Q: What does HSE06@PBE give for a SrCaOsH₆(110) slab (space group F-43m, No. 216) (7.8 Å film)?
A: The calculated band gap is 2.86 eV.

Task: estimate the PBE+D3(BJ) result for the (11-20) surface of NaBiS2 (space group R-3m) (12.2 Å film) (remark: doubtful: it includes the strain energy of another functional's geometry).
Answer: surface energy per unit area 0.80 J/m²